| Compound | Symmetry | Theory | E_form [eV atom⁻¹] |
|---|---|---|---|
| CuHgInTe₃ | C222₁ | DFT-HSE06 | -0.4 |
| ScBe₂B | Cmcm | DFT-r2SCAN | -0.3 |